Simulation summary

Mo2S2SeTe, sheet, +2.4% biaxial strain in its plane by GGA-PBEsol → mean electron effective mass 0.48 m_e
Zn2PbCs2S4 (C2/m, no. 12), +0.8% isotropic strain within the (001) plane by GGA-PBEsol → mean electron effective mass 0.47 m_e
SnGe2SiO8 (Cmmm, no. 65), under uniaxial strain of +0.8% in the [010] direction by LDA → mean electron effective mass 0.25 m_e
Zn3Mg4O7 (R-3m, no. 166) by r²SCAN → mean electron effective mass 0.36 m_e
Cd2Pb3S3Te2 (R3m, no. 160) by mBEEF → mean electron effective mass 0.21 m_e
hexagonal tungsten(VI) oxide (P6/mmm, no. 191), +2% equibiaxial strain in (11-20), other strain components zero by LAK → mean electron effective mass 0.31 m_e; vs measured: unstrained WO3 (P21/c): electron mass 0.9 m_e (298 K, approximate value)
HgK2SiSe4 (I-42m, no. 121), constrained to the K2HgGeSe4 lattice by HLE16 (remark: doubtful) → mean electron effective mass 0.71 m_e
LaPS (Pnma, no. 62), under uniaxial strain of -1.5% in the [100] direction by GGA-PBEsol (remark: doubtful: the gap is so narrow that the bands may be inverted) → mean electron effective mass 0.32 m_e
HgBe4Te5 (I-4m2, no. 119) by HSE → mean electron effective mass 0.67 m_e
Al5P2AsSb2 (I-4m2, no. 119) by mTASK → mean electron effective mass 0.38 m_e
AlGaAgNaO4 (C2, no. 5) by r²SCAN → mean electron effective mass 0.37 m_e
BAl6P2As5 (Imm2, no. 44), +1% equibiaxial strain in (001), other strain components zero by r²SCAN → mean electron effective mass 0.34 m_e
Rb2CuBr7 (I4/mmm) by r²SCAN → mean electron effective mass 0.27 m_e
β-vanadium(V) oxide, under uniaxial strain of +3% in the [010] direction by rev-vdW-DF2 (remark: doubtful: the result may have an error that comes from the set-up or the analysis) → mean electron effective mass 1.13 m_e
BiTiPbNaO6 (F-43m, no. 216) by GGA-PBEsol → mean electron effective mass 0.35 m_e
GaIn6As7 (R3, no. 146) by HISS → mean electron effective mass 0.05 m_e